Formula & Symmetry & Case & Method & Nearest-neighbour Be–N distance, charge state 0 [Å] & Displacement of Be from the lattice site in charge state 0 [Å] & Nearest-neighbour Be–N distance, charge state -1 [Å] & Displacement of Be from the lattice site in charge state -1 [Å] \\
\hline
ordered Ga$_{0.125}$Al$_{0.875}$N & No. 8 & Be-for-Ga substitution (BeGa), atomically ordered alloy & r²SCAN & 1.71 & 0.39 & 1.83 & 0.01 \\